formula  case  method  remark  energy cost of deforming the surface to its adsorbed geometry [eV]  adsorbate-surface interaction energy relative to the deformed fragments [eV]  dispersion component of the adsorption energy from the nonlocal correlation functional [eV]  change in zero-point energy upon adsorption [eV]  ω_max of the adsorbate (harmonic) [cm^-1]
atomic F adsorbed on amorphous SiO2 with 2.1 OSiMe3 and 2.1 OH per nm²  coverage 0.69 per nm²  r2SCAN+rVV10  one small patch, and a learned potential made the glass; the surface is metastable, as it has a lower form; at best metastable, as a reacted form is lower in r2SCAN+rVV10; a bond of the surface opens  5.56  -7.34  -0.05  0.07  938